At the r²SCAN level, Nb5AlSb2 [I4/mcm] shows a shear modulus of elasticity of 94 GPa and a Young's modulus of elasticity of 238 GPa.
At the r²SCAN level, Va_O (q = 0) in Al3V3O8 [R3m] (O-rich conditions) shows an E_form of 6.00 eV.
At the r²SCAN level, MgSnO3 [R3c] shows a mass density of 5.70 g/cm³, an energy above the lowest-energy combination of other phases of 6 meV/atom and an E_coh of 5.01 eV atom⁻¹.
At the r2SCAN+U+rVV10 level, Cr4Si2O9F2(0001) [P321] shows an ionisation energy of 8.17 eV.
At the learned potential, on a structure that it relaxed and DFT didn't level, cation-ordered orthorhombic ZnTiN2(100) (slab: large) shows a ML-potential ΔE_ads(CO) on the ML-relaxed, not DFT-relaxed, structure of -1.16 eV, a ML-potential ΔE_ads(N2) on the ML-relaxed, not DFT-relaxed, structure of -0.63 eV and a ΔΔE_ads(CO − N2) (relaxed and evaluated with the same ML potential, not DFT-relaxed) of -0.53 eV.
At the r²SCAN level, the (100) surface of IrSb2 [P21/c] (remark: on (100), nearest to Ir) shows a dissociative adsorption barrier of gas-phase H2 (r2SCAN) of 0.21 eV and an energy of the H2 dissociation transition state with the r2SCAN functional of 0.21 eV.
According to r²SCAN, Ca2ZrO2 [P4/nmm] has a shear modulus of elasticity of 63 GPa and a Young's modulus of elasticity of 158 GPa.
According to r²SCAN, Sc5AgPb3 [P63/mcm] has a maximum magnetic moment on an individual atom of 0.46 μB, a magnetization of 0.11 T, a magnitude of the spin polarization at the Fermi level of 78 % and a lowest energy among non-FM spin configurations, referenced to FM of 18 meV per magnetic atom.
According to HSE, RbKU2O6 [Fm-3m] has a theoretical bandgap energy of 3.75 eV.
At the r²SCAN level, ScReIr6 [Fm-3m] shows a magnetization M of 0.00 μB/atom.
According to HSE, HgBrCl [Pnma] has a theoretical bandgap energy of 3.50 eV.
According to r²SCAN, Sc4As3Se [I4/mmm] has a volume per atom of 20.4 Å³ per atom.
According to r²SCAN, Ni5Si4(101) [P21/m] (treated as non-magnetic) has a specific surface energy of 2.05 J m-2.
At the r²SCAN level, NaPd2 [Fd-3m] shows a bulk modulus of 92 GPa.
At the r2SCAN+rVV10 level, GeSbSe2Br [R-3m] shows a volume per atom of 26.7 Å³ per atom.
At the r2SCANh level, Hf11WN16 [P2] (no spin) shows a ΔE_f of -1.63 eV atom⁻¹.